DFT results

At the DFT (LDA) level, wurtzite BeO (P63mc) (+1.8% [11-20]/[0001] shear strain) shows a theoretical band gap Eg of 7.6 eV. In the lab, unstrained BeO (wurtzite, P63mc) shows a band gap of 10.59 eV.
At the hybrid DFT (HSE06) level, Br4 In1 K1 Rb2 (P2/m) shows a theoretical band gap Eg of 3.9 eV.
At the AM05 level, ordered In0.25Ga0.5Al0.25As (R3m) (remark: doubtful: the gap is so narrow that the bands may be crossed or inverted) shows a theoretical band gap Eg of 0.1 eV.
At the rVV10 level, Se2 Sn1 (R-3m) (under 1.5 GPa pressure) shows a theoretical band gap Eg of 0.0 eV. When Se2 Sn1 (CdI2 type (C6), P-3m1) at ambient pressure is measured, the band gap is 1.0 eV (indirect).